compound	functional	remark	electron barrier [eV]
amorphous Ti0.7Zr0.3O2 on GaN	r2SCAN with hybrid band edges	a learned potential made the glass; this method failed a lab check: barrier for electrons	0.875